## monoclinic C₇H₇AsO₄ (#14)
r2SCAN+rVV10 results
shortest H–O bond length: 0.98 Å
shortest C–H bond length: 1.08 Å
shortest C–O bond length: 1.23 Å
first-neighbor distance r(C–C): 1.39 Å
shortest As–O bond length: 1.79 Å

## triclinic C₈H₂₀N₂₂O₆ (#2)
r2SCAN+rVV10 results
hole effective mass along the b axis: 1.4 m₀

## Zr2Ti3Rh (R-3m)
r2SCAN results
magnitude of the Ti quadrupole coupling constant: 10.6 MHz
maximum titanium nuclear quadrupole resonance (NQR) frequency: 2.09 MHz
principal EFG component V_zz at the Rh site: 12.7 ×10²¹ V/m²
η_Q(Rh): 0.00

## rhombohedral Al₃Au₆Eu₂ (#167)
r2SCAN results
average partial charge on europium by Bader partitioning: 1.47 e
average partial charge on gold by Bader partitioning: -1.30 e
average partial charge on aluminum by Bader partitioning: 1.63 e

## Ca2CuZn (P4/mmm)
r2SCAN results
interband part of Im ε(ω) at a photon energy of 0.5 eV: 27
interband part of Im ε(ω) at a photon energy of 0.75 eV: 13
interband part of Im ε(ω) at a photon energy of 1 eV: 5.8
interband part of Im ε(ω) at a photon energy of 1.25 eV: 2.1
interband part of Im ε(ω) at a photon energy of 1.5 eV: 2.2
interband part of Im ε(ω) at a photon energy of 2 eV: 5.6

## KPb2InBr6 (R3)
r2SCAN+rVV10 results
calculated smallest valence-to-conduction band separation at the same k-point: 3.03 eV
calculated energy gap including spin-orbit interaction: 1.79 eV

## YCoIn4Ga (P4/mmm)
r2SCAN results
average interband ε₂ between 800 and 2500 nm: 33

## C14H14ClN3O (P-1)
r2SCAN+rVV10 results
electron effective mass at 19° from [011]: 7.4 m₀
electron effective mass at 20° from the normal to the ac plane: 12 m₀
electron effective mass at 14° from the normal to the bc plane: 40 m₀

## cubic Fe₄P₁₂Sm (#204)
r2SCAN results
reflectance trough wavelength: 480 nm
reflectance R(λ_dip): 44 %

## tetragonal Mg₄Pt₁₅Y (#123)
r2SCAN results
real part of the dielectric function at 633 nm: -0.42
imaginary dielectric function ε_2(633 nm): 25

## orthorhombic BiMnO₄ (#63)
r2SCAN+U results
electron effective mass along b: 1.7 m₀
electron effective mass along the a axis: 2.1 m₀
electron effective mass along the c axis: 4.3 m₀

## SrLaMo2O8 (I-4)
HSE06 results
calculated band-gap energy: 1.5 eV

## monoclinic Al₂LaY₆ (#12)
r2SCAN results
shortest Y–Al bond length: 3.09 Å
shortest La–Al bond length: 3.31 Å

## CuMnNbS4 (Imma)
r2SCAN results
modulus of rigidity: 31.9 GPa
Young modulus: 84.7 GPa
Poisson coefficient: 0.33
density: 4.37 g/cm³
bulk modulus: 79.9 GPa
elastic anisotropy index Aᵁ: 0.61

## tetragonal FeLiO₆Pu (#102)
r2SCAN+U results
mean Li Bader volume: 2.9 Å³
mean Fe Bader volume: 7.1 Å³
mean Pu Bader volume: 13.1 Å³
mean O Bader volume: 13.3 Å³

## orthorhombic Al₅Au₃Mg₂ (#36)
r2SCAN results
formation energy: -0.4 eV per atom

## triclinic AuBiCl₆Na₂ (#1)
r2SCAN+rVV10 results
shortest Au–Cl bond length: 2.29 Å
shortest Bi–Cl bond length: 2.60 Å
shortest Na–Cl bond length: 2.70 Å

## trigonal CoIr₂Sc₃ (#164), Mössbauer signal from 193Ir nuclei
r2SCAN results
⟨δ⟩ relative to Ir metal: 1.68 mm/s

## orthorhombic CuS₄SnV (#74)
r2SCAN results
principal EFG component V_zz at the Cu site: -0.59 ×10²¹ V/m²
η_Q(Cu): 0.97
magnitude of the Cu quadrupole coupling constant: 3.12 MHz
maximum copper nuclear quadrupole resonance (NQR) frequency: 1.79 MHz
principal EFG component V_zz at the Sn site: -1.26 ×10²¹ V/m²
η_Q(Sn): 0.27

## tetragonal CaY₈ (#139)
r2SCAN results
first-neighbor distance r(Y–Y): 3.51 Å
shortest Ca–Y bond length: 3.72 Å

## MgRh2Al3 (Cmcm)
r2SCAN results
interband part of Im ε(ω) at a photon energy of 3 eV: 4.6
interband part of Im ε(ω) at a photon energy of 5 eV: 8.1

## BaSr(CO3)2 (C2/c)
r2SCAN results
occupation n_5p per Ba atom: 6.0
occupied Ba 5p band centre relative to the VBM: -10.72 eV
occupation n_2p per C atom: 1.4
occupied C 2p band centre relative to the VBM: -5.83 eV
occupation n_2p per O atom: 4.9
occupied O 2p band centre relative to the VBM: -3.01 eV

## tetragonal AuMo₂V₃ (#123)
r2SCAN results
absolute local spin moment on Mo including SOC: 0.29 μB

## AgHfGeO5 (C2/c)
r2SCAN results
formation energy: -2.1 eV per atom

## orthorhombic C₄MgY₃ (#71)
r2SCAN results
average partial charge on yttrium by Bader partitioning: 1.62 e
average partial charge on magnesium by Bader partitioning: 1.52 e
average partial charge on carbon by Bader partitioning: -1.47 e

## monoclinic Br₄Zr (#13)
r2SCAN+rVV10 results
energy above hull (E_hull): 0.0 meV atom⁻¹
energy of cohesion: 3.96 eV per atom
density: 4.25 g/cm³
measured: Br4Zr (Pa-3): cohesive energy = 3.75 eV per atom (heats of formation); Br4Zr (cubic, Pa-3): density = 3.98 g/cm³ (298 K)

## orthorhombic Ac₄N₂S₃ (#58)
r2SCAN+rVV10 results
mean atomic volume: 26 Å^3/atom

## orthorhombic CaCrO₆Si₂ (#61)
r2SCAN+U results
valence-band separation E_v1 − E_v2 within the VBM spin channel: 0.00 eV

## tetragonal CFe₂MnZn (#123)
r2SCAN results
average partial charge on manganese by Bader partitioning: 0.75 e
average partial charge on iron by Bader partitioning: 0.47 e
average partial charge on zinc by Bader partitioning: -0.12 e
average partial charge on carbon by Bader partitioning: -1.57 e

## tetragonal CIn₂Rh₆ (#123)
r2SCAN results
remark: metallic, and in good metals electrons carry most of the heat
bulk modulus divided by modulus of rigidity: 2.67
longitudinal acoustic velocity: 5.41 km/s
S-wave velocity V_S: 2.71 km/s
Debye velocity: 3.04 km/s
Θ_D: 372 K
lower limit of lattice thermal conductivity: 1.0 W/mK

## La3Ag2In2 (C2/m)
r2SCAN results
occupation n_5s per In atom: 1.2
In 5s-band center vs. E_F (occupied states): -5.32 eV
occupation n_5p per In atom: 2.3
In 5p-band center vs. E_F (occupied states): -1.31 eV

## CaAuInAl (Cmc21)
r2SCAN results
occupation n_3p per Al atom: 2.5
Al 3p-band center vs. E_F (occupied states): -2.96 eV